DFT results

Calculations on a fluorine interstitial in hexagonal GaN (charge state +1) with r2SCAN (remark: such values missed their lab check, which had only other elements) yield an initial-state Ga 2p binding-energy shift from the perfect crystal (one atom 1.9 Å from the defect's centre) of 0.89 eV, an initial-state Ga 2p binding-energy shift from the perfect crystal (one atom 2.4 Å from the defect's centre) of 0.60 eV, an initial-state Ga 2p binding-energy shift from the perfect crystal (one atom 2.5 Å from the defect's centre) of 0.59 eV, an initial-state Ga 2p binding-energy shift from the perfect crystal (one atom 2.9 Å from the defect's centre, the lower in value of 2 sorts there) of 0.35 eV, an initial-state Ga 2p binding-energy shift from the perfect crystal (one atom 2.9 Å from the defect's centre, the higher in value of 2 sorts there) of 0.60 eV and an initial-state Ga 2p binding-energy shift from the perfect crystal (one atom 3.0 Å from the defect's centre) of 0.35 eV. Calculations on a gallium interstitial in beta-Ga2O3 in C2/m (charge state +1) with r2SCAN (remark: such values missed their lab check, which had only other elements) yield an initial-state Ga 2p binding-energy shift from the perfect crystal (mean over 2 atoms 3.7 Å from the defect's centre) of 0.56 eV. With r2SCAN, we obtain for a vacancy–hydrogen defect pair (V_O–H_i) in InGaZnO4 in P2/m (+1 charge state, Ga and Zn arranged in ordered rows, O site with distances O–Ga 1.88–2.15 Å (×2) and O–Zn 1.97 Å (×2)) (remark: such values missed their lab check, which had only other elements) an initial-state Ga 2p binding-energy shift from the perfect crystal (one atom 1.8 Å from the defect's centre) of 0.80 eV, an initial-state Zn 2p binding-energy shift from the perfect crystal (mean over 2 atoms 2.0 Å from the defect's centre) of 1.12 eV, an initial-state Ga 2p binding-energy shift from the perfect crystal (one atom 2.5 Å from the defect's centre) of 0.66 eV and an initial-state In 3d binding-energy shift from the perfect crystal (one atom 3.3 Å from the defect's centre) of 0.25 eV. With r2SCAN, we obtain for a vacancy–vacancy defect pair (V_As–V_Ga) in zinc blende GaAs (charge state -2) (remark: such values missed their lab check, which had only other elements; one k-point can split like atoms by about 0.3 eV) an initial-state Ga 2p binding-energy shift from the perfect crystal (mean over 2 atoms 2.7 Å from the defect's centre) of 0.06 eV, an initial-state Ga 2p binding-energy shift from the perfect crystal (one atom 3.4 Å from the defect's centre) of 0.32 eV, an initial-state Ga 2p binding-energy shift from the perfect crystal (mean over 4 atoms 4.1 Å from the defect's centre, the lower in value of 2 sorts there) of -0.68 eV, an initial-state Ga 2p binding-energy shift from the perfect crystal (mean over 2 atoms 4.1 Å from the defect's centre, the higher in value of 2 sorts there) of -0.57 eV and an initial-state Ga 2p binding-energy shift from the perfect crystal (mean over 3 atoms 4.9 Å from the defect's centre) of -0.61 eV.